DFT results

Q: What does ωB97M-V//ωB97X-D3(BJ) give for the gas-phase ion-pair formation e⁻ + CuCp(CNMe) → CuCp⁺ + CNMe⁻ (as loosely held pieces) + e⁻ (CNMe: methyl isocyanide) (remark: not checked against measurements)?
A: The thermochemical onset at 0 K is 9.76 eV.

Task: estimate the r²SCAN-D4//ωB97X-D3(BJ) result for the gas-phase dissociative electron attachment e⁻ + InMeI → InI + CH3⁻ (remark: not checked against measurements).
Answer: thermochemical onset at 0 K 0.77 eV

Task: estimate the CCSD(T)//ωB97X-D3(BJ) result for the gas-phase EI fragmentation ZrClBr + e⁻ → [ZrBr]⁺ + Cl + 2e⁻ (remark: not checked against measurements).
Answer: thermochemical onset at 0 K 11.89 eV

Q: What does r²SCAN-D4//ωB97X-D3(BJ) give for the gas-phase dissociative electron attachment e⁻ + Ni(CO)2(OH2) → Ni(CO)(OH2)⁻ + CO (remark: not checked against measurements)?
A: The thermochemical onset at 0 K is 1.22 eV.

Q: What does PBE0-D3(BJ)//ωB97X-D3(BJ) give for neutral loss of SH on electron ionization of gaseous ZrH3(SH) (products: ZrH3⁺ + SH + 2 e⁻) (remark: not checked against measurements)?
A: The thermochemical onset at 0 K is 11.45 eV.

Task: estimate the B2GP-PLYP-D3(BJ)//ωB97X-D3(BJ) result for the gas-phase dissociative ionization e⁻ + ZrMeCl3 → ZrMeCl2 + Cl⁺ + 2 e⁻ (remark: not checked against measurements).
Answer: thermochemical onset at 0 K 18.05 eV

Task: estimate the ωB97M-V//ωB97X-D3(BJ) result for the gas-phase ion-pair formation e⁻ + WCp(CO)2 → WCp(CO)⁻ + CO⁺ + e⁻ (remark: not checked against measurements; a ground state's spin is unsure; spin-contaminated).
Answer: thermochemical onset at 0 K 15.58 eV

Q: What does ωB97M-V//ωB97X-D3(BJ) give for the gas-phase dissociative electron attachment e⁻ + B(allyl)Me2 → BMe2⁻ + allyl (remark: not checked against measurements)?
A: The thermochemical onset at 0 K is 3.73 eV.

Q: What does r²SCAN-D4//ωB97X-D3(BJ) give for the gas-phase dissociative electron attachment e⁻ + HfCp(OH)3 → Hf(OH)3⁻ + Cp (remark: not checked against measurements)?
A: The thermochemical onset at 0 K is 3.62 eV.

Q: What does PBE0-D3(BJ)//ωB97X-D3(BJ) give for the gas-phase dissociative ionization e⁻ + Ni(CO)3(SMe2) → Ni(CO)3 + Me2S⁺ + 2 e⁻ (remark: not checked against measurements)?
A: The thermochemical onset at 0 K is 9.28 eV.

Q: What does ωB97M-V//ωB97X-D3(BJ) give for the gas-phase EI fragmentation NbOF + e⁻ → [NbO]⁺ + F + 2e⁻ (remark: not checked against measurements)?
A: The thermochemical onset at 0 K is 12.83 eV.

Q: What does r²SCAN-D4//ωB97X-D3(BJ) give for the electron-induced dipolar dissociation of gaseous ClNO into O⁻ and NCl⁺ (remark: not checked against measurements)?
A: The thermochemical onset at 0 K is 14.89 eV.

Task: estimate the r²SCAN-D4//ωB97X-D3(BJ) result for the gas-phase dissociative ionization e⁻ + In(OMe)2 → In(OMe) + OCH3⁺ (rearranged) + 2 e⁻ (remark: not checked against measurements).
Answer: thermochemical onset at 0 K 8.63 eV

Q: What does B2GP-PLYP-D3(BJ)//ωB97X-D3(BJ) give for neutral loss of SH on electron ionization of gaseous SiF(SH) (products: SiF⁺ + SH + 2 e⁻) (remark: not checked against measurements)?
A: The thermochemical onset at 0 K is 11.02 eV.

Task: estimate the B2GP-PLYP-D3(BJ)//ωB97X-D3(BJ) result for the gas-phase dissociative electron attachment e⁻ + Si(NHtBu) → Si⁻ + NHtBu (remark: not checked against measurements).
Answer: thermochemical onset at 0 K 2.93 eV

Q: What does B2GP-PLYP-D3(BJ)//ωB97X-D3(BJ) give for the gas-phase dissociative ionization e⁻ + dmae → CH2NMe2⁺ + HCHO + 2 e⁻ (parent molecule: 2-dimethylaminoethoxyl radical) (remark: not checked against measurements)?
A: The thermochemical onset at 0 K is 5.50 eV.

Task: estimate the r²SCAN-D4//ωB97X-D3(BJ) result for the gas-phase EI fragmentation ZrHF3 + e⁻ → [ZrHF2]⁺ + F + 2e⁻ (remark: not checked against measurements).
Answer: thermochemical onset at 0 K 14.51 eV

Task: estimate the ωB97M-V//ωB97X-D3(BJ) result for electron-impact dissociative attachment of SiH2FI gas forming SiH2F and I⁻ (remark: not checked against measurements).
Answer: thermochemical onset at 0 K 0.34 eV

Task: estimate the ωB97M-V//ωB97X-D3(BJ) result for the gas-phase ion-pair formation e⁻ + Bi(vinyl) → Bi⁺ + C2H3⁻ + e⁻ (remark: not checked against measurements; an atom's spin-orbit lowering may be too small).
Answer: thermochemical onset at 0 K 8.70 eV

Q: What does B2GP-PLYP-D3(BJ)//ωB97X-D3(BJ) give for the gas-phase dissociative ionization e⁻ + 4-ClC6H4NH2 → C6H5ClN⁺ (SMILES [NH]c1ccc(Cl)cc1) + H + 2 e⁻ (parent molecule: 4-chloroaniline) (remark: this method's mean absolute error is over its lab check's limit)?
A: The thermochemical onset at 0 K is 11.64 eV.

Q: What does ωB97M-V//ωB97X-D3(BJ) give for the gas-phase ion-pair formation e⁻ + ZrF4(OMe2) → ZrF4⁻ + Me2O⁺ + e⁻ (remark: not checked against measurements)?
A: The thermochemical onset at 0 K is 10.06 eV.

Q: What does B2GP-PLYP-D3(BJ)//ωB97X-D3(BJ) give for the gas-phase dissociative ionization e⁻ + SnCl2(NMe2)2 → SnCl(NMe2)2⁺ + Cl + 2 e⁻ (remark: not checked against measurements; a ground state's spin is unsure)?
A: The thermochemical onset at 0 K is 10.54 eV.

Q: What does ωB97M-V//ωB97X-D3(BJ) give for the gas-phase dissociative electron attachment e⁻ + ZnMe(Me-amd) → Zn(Me-amd)⁻ (rearranged) + CH3 (Me-amd: N,N'-dimethylacetamidinato) (remark: not checked against measurements)?
A: The thermochemical onset at 0 K is 1.82 eV.

Task: estimate the ωB97M-V//ωB97X-D3(BJ) result for the gas-phase dissociative ionization e⁻ + AlH3(SMe2) → AlH3 + Me2S⁺ + 2 e⁻ (remark: not checked against measurements).
Answer: thermochemical onset at 0 K 9.44 eV

Q: What does ωB97M-V//ωB97X-D3(BJ) give for the gas-phase dissociative electron attachment e⁻ + AlMe2(StBu) → AlMe2 + StBu⁻ (remark: not checked against measurements)?
A: The thermochemical onset at 0 K is 2.01 eV.

Task: estimate the ωB97M-V//ωB97X-D3(BJ) result for Si–Br bond cleavage on electron attachment to gas-phase SiBr giving Br⁻ and neutral Si (remark: not checked against measurements).
Answer: thermochemical onset at 0 K 0.50 eV

Q: What does PBE0-D3(BJ)//ωB97X-D3(BJ) give for the gas-phase dissociative ionization e⁻ + LaCl2(NEtMe) → LaCl(NEtMe)⁺ + Cl + 2 e⁻ (remark: not checked against measurements)?
A: The thermochemical onset at 0 K is 10.43 eV.

Task: estimate the CCSD(T)//ωB97X-D3(BJ) result for the gas-phase dissociative electron attachment e⁻ + GaHEt → GaH⁻ + C2H5 (remark: not checked against measurements).
Answer: thermochemical onset at 0 K 1.13 eV

Task: estimate the PBE0-D3(BJ)//ωB97X-D3(BJ) result for the gas-phase EI fragmentation WFCl2 + e⁻ → [WCl2]⁺ + F + 2e⁻ (remark: not checked against measurements).
Answer: thermochemical onset at 0 K 13.64 eV

Q: What does CCSD(T)//ωB97X-D3(BJ) give for the OH⁺ + SiCl + 2e⁻ fragmentation channel of gas-phase SiCl(OH) under electron impact (remark: not checked against measurements)?
A: The thermochemical onset at 0 K is 18.23 eV.

Q: What does PBE0-D3(BJ)//ωB97X-D3(BJ) give for the gas-phase dissociative ionization e⁻ + MoCp2Br2 → MoCp2Br⁺ + Br + 2 e⁻ (remark: not checked against measurements; a ground state's spin is unsure)?
A: The thermochemical onset at 0 K is 8.65 eV.

Q: What does B2GP-PLYP-D3(BJ)//ωB97X-D3(BJ) give for the dissociative attachment of a free electron to HNSi (gas phase, products NH⁻ and Si) (parent molecule: iminosilylene) (remark: not checked against measurements)?
A: The thermochemical onset at 0 K is 6.22 eV.